Crystal & Space group & Functional & Film's extinction coefficient k at 248 nm & Film's refractive index n at 248 nm \\
\hline
Fe₃CoGa & Cm & r²SCAN, with independent particles & 2.02 & 1.55 \\
Zr₈O₃N₂ & C2/m & r²SCAN, with independent particles & 1.80 & 1.96 \\
Sc₃ZrN₃ & I4̄3m & r²SCAN, with independent particles & 1.18 & 2.20 \\
LiGdMo₂O₈ (lithium gadolinium molybdate) & P2/c & r²SCAN+U with the gap of HSE06, with independent particles & 0.56 & 3.19 \\
Ag₆ZnIn₂ & Cmcm & r²SCAN, with independent particles & 1.79 & 0.88 \\
Ca₃Au₇Sn₂Ge₂ & Imm2 & r²SCAN, with independent particles & 1.90 & 1.43 \\
NiFeNbO4F2 & Pm & r²SCAN+U with the gap of HSE06, with independent particles & 0.76 & 2.47 \\
BaSrNiWO₆ & F4̄3m & r²SCAN+U with the gap of HSE06, with independent particles & 0.38 & 3.09 \\
TaCoB₂ & Pnma & r²SCAN, with independent particles & 2.21 & 2.52 \\
Sr₈V₆O₁₉ & C2 & r²SCAN+U with the gap of HSE06, with independent particles & 0.67 & 2.48 \\
Sc3ZrO & Cm & r²SCAN, with independent particles & 1.89 & 1.55 \\
Mn₃Pd₇ & C2/m & r²SCAN, with independent particles & 2.21 & 1.29 \\
SmPdHg & P6̄2m & r²SCAN+rVV10, with independent particles & 1.98 & 1.47 \\
Ca₂Sn₃O₈ & C2/m & r²SCAN with the gap of HSE06, with independent particles & 0.09 & 2.12 \\
tetragonal magnesium manganite & - & r²SCAN with the gap of HSE06, with independent particles & 0.32 & 2.39 \\
Ho₄PtCu₃ & Im3̄m & r²SCAN, with independent particles & 2.15 & 2.32 \\
Y₃Pd₂Au₃ & P6̄2m & r²SCAN, with independent particles & 1.82 & 1.86 \\
inverse trirutile Cr₂WO₆ & - & r²SCAN+U with the gap of HSE06, with independent particles & 0.69 & 2.74 \\
MnPt5 & Cmmm & r²SCAN, with independent particles & 2.26 & 1.16 \\
CoAsS (cobalt sulfarsenide) & Pmn2₁ & r²SCAN with the gap of HSE06, with independent particles & 2.78 & 2.84 \\
Ba₂Ti₆O₁₃ & C2/m & r²SCAN+U with the gap of HSE06, with independent particles & 0.59 & 2.84 \\
Ca₃Mo₂O₇ & Cmc2₁ & r²SCAN with the gap of HSE06, with independent particles & 0.42 & 2.37 \\
NdCoSi & P4/nmm & r²SCAN, with independent particles & 2.09 & 2.25 \\
Bi2MgSnO6 & R3 & r²SCAN with the gap of HSE06, with independent particles & 0.74 & 3.03 \\